Computed values

Mg38GeO40 in P1 by HSE06 hybrid DFT -> formation energy with respect to competing phases 19 meV/atom